{"formula": "hexagonal intermetallic NbCu2", "sg": "P6/mmm, no. 191", "xc": "DFT-r2SCAN", "reflectance (450 nm) [%]": 64, "reflectance (550 nm) [%]": 65, "reflectance (633 nm) [%]": 66, "reflectance (650 nm) [%]": 66}
{"formula": "orthorhombic intermetallic Ca3Au2Sn3", "sg": "Cmcm, no. 63", "xc": "DFT-r2SCAN", "reflectance (450 nm) [%]": 54, "reflectance (550 nm) [%]": 51, "reflectance (633 nm) [%]": 50, "reflectance (650 nm) [%]": 50}
{"formula": "hexagonal Al3CuIrNiZr3", "sg": "P-6, no. 174", "xc": "DFT-r2SCAN", "reflectance (450 nm) [%]": 49, "reflectance (550 nm) [%]": 59, "reflectance (633 nm) [%]": 59, "reflectance (650 nm) [%]": 61}
{"formula": "tetragonal Ca4Cu3Sb8 (calcium copper antimonide)", "sg": "P-4m2, no. 115", "xc": "r2SCAN+rVV10", "reflectance (450 nm) [%]": 26, "reflectance (550 nm) [%]": 55, "reflectance (633 nm) [%]": 65, "reflectance (650 nm) [%]": 66}